Computed values

1. Zn2SnTe3Se in Cm: PET-MAD-S 1.6 (machine-learned potential) vt (polycrystal) 1.921 km s⁻¹, Debye temperature from elastic constants 203.2 K
2. K3Na3O2S in Cm, #8: PBEsol vt (polycrystal) 2.294 km s⁻¹, Debye temperature from elastic constants 264.1 K
3. InAl4P4As in R3m: PBEsol vt (polycrystal) 3.583 km s⁻¹, Debye temperature from elastic constants 425.1 K
4. PdAs2 (palladium diarsenide) in C2/c, #15: r2SCAN vt (polycrystal) 2.556 km s⁻¹, Debye temperature from elastic constants 312.7 K
5. BiSb5WO12 in P1, #1: MACE-MPA-0 (machine-learned potential) vt (polycrystal) 1.435 km s⁻¹, Debye temperature from elastic constants 183.5 K
6. AlB3P2Sb2 in Cmm2, #35: r2SCAN vt (polycrystal) 4.178 km s⁻¹, Debye temperature from elastic constants 533.7 K
7. Rb2CrBr4 in I4/mmm, #139: PBEsol vt (polycrystal) 1.419 km s⁻¹, Debye temperature from elastic constants 148.4 K
8. Mg2BeHgZn2TeS5 in P1, #1: PBEsol vt (polycrystal) 2.414 km s⁻¹, Debye temperature from elastic constants 289.5 K
9. ordered Cs0.5K0.5CdCl2Br in I4/mmm, #139: GAM vt (polycrystal) 1.823 km s⁻¹, Debye temperature from elastic constants 190.4 K
10. CuGa2AsSeS in C2221, #20: PBEsol vt (polycrystal) 2.627 km s⁻¹, Debye temperature from elastic constants 317.5 K
11. TiCo4Cu3 in I4/mmm, #139: r2SCAN (remark: doubtful) vt (polycrystal) 2.957 km s⁻¹, Debye temperature from elastic constants 433.5 K
12. Tl3NbO4 in Imm2: PBEsol vt (polycrystal) 1.188 km s⁻¹, Debye temperature from elastic constants 143.2 K